Simulation summary

DFT-LDA predicts that a selenium atom occupying an iodine lattice site in a sheet of RhClI₂ (site fraction 1/16) (remark: doubtful: it includes the strain energy of another functional's geometry) has a substitution energy of 1.2 eV.
r2SCAN meta-GGA predicts that an aluminum atom occupying an indium lattice site (site 3 of 4) in In₄Ga₃As₇ (Cm) (site fraction 1/12) has a substitution energy of -0.5 eV.
HSE06+D3(BJ) gives a gallium atom occupying a tungsten lattice site (site 1 of 3) in W₃VS₇Te (P3m1) (site fraction 1/12) (remark: doubtful: it includes the strain energy of another functional's geometry) a substitution energy of 4.7 eV.
GGA-PBEsol gives Lu substituting for Mo in wolframite-type NiMoO4 (P2/c) (1 in 8) (remark: not the ground state; doubtful: it includes the strain energy of another functional's geometry) a substitution energy of -0.7 eV.
GGA-PBEsol gives Os substituting for Ru in MgRuIn2 (Cmcm) (1 in 6) a substitution energy of 0.8 eV.
PET-OMat-S (machine-learned potential) gives a nickel atom occupying a gold lattice site in BaAuCu (P6̄m2) (site fraction 1/8) a substitution energy of 1.6 eV.
mBEEF gives Al substituting for Si in Ba3Ga3Si2NbO14 (P321) (1 in 4) (remark: doubtful: it includes the strain energy of another functional's geometry) a substitution energy of 2.9 eV.
r2SCAN meta-GGA predicts that a cadmium atom occupying a scandium lattice site (4-fold site) in CaMgSc₄O₈ (R3m) (site fraction 1/16) has a substitution energy of 7.9 eV.